{"compound": "HfZrN2", "space_group": "C2/m", "method": "WC", "DOS near EF (about ±0.4 eV) [states/eV per atom]": 0.306}
{"compound": "Ti4CuTe8", "space_group": "F-43m", "method": "DFT-r2SCAN", "DOS near EF (about ±0.4 eV) [states/eV per atom]": 0.667, "GH [GPa]": 21.09, "Young's modulus (Voigt–Reuss–Hill average) [GPa]": 55.09, "elastic modulus C11 [GPa]": 73.91, "elastic modulus C12 [GPa]": 34.09, "elastic modulus C44 [GPa]": 21.92}
{"compound": "InCo4NiSe8", "space_group": "F-43m", "method": "DFT-PBEsol", "DOS near EF (about ±0.4 eV) [states/eV per atom]": 0.556, "GH [GPa]": 27.14, "Young's modulus (Voigt–Reuss–Hill average) [GPa]": 74.87, "elastic modulus C11 [GPa]": 150.5, "elastic modulus C12 [GPa]": 79.98, "elastic modulus C44 [GPa]": 22.77}
{"compound": "PdPt3Se8", "space_group": "R-3", "system": "+1.6% biaxial strain in the (0001) plane", "method": "v2-sregTM", "DOS near EF (about ±0.4 eV) [states/eV per atom]": 0.647}
{"compound": "Ta4FeP", "space_group": "P4/mcc", "method": "DFT-PBEsol", "DOS near EF (about ±0.4 eV) [states/eV per atom]": 0.838}
{"compound": "NiAu8In5", "space_group": "Amm2", "method": "SOGGA", "DOS near EF (about ±0.4 eV) [states/eV per atom]": 0.330}
{"compound": "Zr4TiTaN6", "space_group": "Amm2", "system": "+2% biaxial strain in the (100) plane", "method": "DFT-r2SCAN", "DOS near EF (about ±0.4 eV) [states/eV per atom]": 0.317, "E(ε) − E(0) [meV/atom]": 16.09, "average in-plane stress (σxx + σyy)/2 (tensile > 0) [GPa]": 11.29}
{"compound": "InB6N4Sb3", "space_group": "Imm2", "method": "DFT (LDA)", "DOS near EF (about ±0.4 eV) [states/eV per atom]": 0.140}
{"compound": "Nb2NiAl3", "space_group": "P6_3/mmc", "system": "-1.2% biaxial strain in the (10-10) plane", "method": "DFT-HSE06", "DOS near EF (about ±0.4 eV) [states/eV per atom]": 0.287}
{"compound": "ZrPd6Ga", "space_group": "Amm2", "system": "+1% biaxial strain in the (001) plane", "method": "DFT-HSE06", "DOS near EF (about ±0.4 eV) [states/eV per atom]": 0.218}
{"compound": "MgCo2AsP", "space_group": "Fmm2", "system": "I4mm order", "method": "DFT (LDA)", "DOS near EF (about ±0.4 eV) [states/eV per atom]": 0.627}
{"compound": "Nb2Ni", "space_group": "Fmmm", "system": "Fmmm order", "method": "DFT-HSE06", "DOS near EF (about ±0.4 eV) [states/eV per atom]": 0.650}